## (110)-oriented titanium diantimonide surface in I4/mcm, terminated by a half-occupied layer of Sb, with Sb beneath
r2SCAN results
change in distance of the outermost Sb atoms from the slab midplane on relaxation: -0.04 Å

## (001)-oriented Ti4MgN5 surface in Immm, terminated by a half-occupied layer of MgN, with TiN beneath
r2SCAN results
change in distance of the outermost Mg atoms from the slab midplane on relaxation: -0.08 Å
change in distance of the outermost N atoms from the slab midplane on relaxation: -0.14 Å